GGA-PBEsol run on BeCd2ZnSe4 (R3m) (remark: doubtful) finished: ⟨ε∞⟩ = 7.375, n∞ (orientational average) = 2.716
GGA-PBEsol run on RbPS2 (Cc) finished: ⟨ε∞⟩ = 4.370, n∞ (orientational average) = 2.090
GGA-PBEsol run on Na3LiBe2S4 (Cm) finished: ⟨ε∞⟩ = 4.213, n∞ (orientational average) = 2.053
GGA-PBEsol run on ordered Al0.5Sc0.5N (C2/m), (100)-plane biaxial strain: -3% (remark: doubtful) finished: ⟨ε∞⟩ = 8.427, n∞ (orientational average) = 2.903
r²SCAN run on BeCd3Se2Te2 (Pmm2) (remark: doubtful) finished: ⟨ε∞⟩ = 6.958, n∞ (orientational average) = 2.638
GGA-PBEsol run on KSe (P63/mmc) (remark: doubtful) finished: ⟨ε∞⟩ = 4.401, n∞ (orientational average) = 2.098
GGA-PBEsol run on Al3AsSb2 (I-4m2) (remark: doubtful) finished: ⟨ε∞⟩ = 11.62, mean phonon thermal conductivity κph at a temperature of 300 K = 28.07 W/(m·K), phonon thermal conductivity perpendicular to the c-axis at 300 K = 30.71 W/(m·K), κl,avg (300 K, no isotope scattering) = 28.56 W/(m·K), n∞ (orientational average) = 3.410
r²SCAN run on HgSb2Se2Cl2 (C2/m), (001)-plane biaxial strain: +0.8% (remark: doubtful) finished: ⟨ε∞⟩ = 7.901, n∞ (orientational average) = 2.811